DFT results

* cyclo[C(CH2)CHCHCHCHCH] adsorbed on Mo(110): optB88-vdW//rev-vdW-DF2 (remark: the same calculation in rev-vdW-DF2 missed its lab check) formation energy (against CH4(g) and H2(g)) 4.42 eV
* gas-phase dissociation AlMe2Ph → AlMe2 + Ph: ωB97M-V//ωB97X-D3(BJ) (remark: not checked against measurements) bond dissociation energy at 0 K 4.13 eV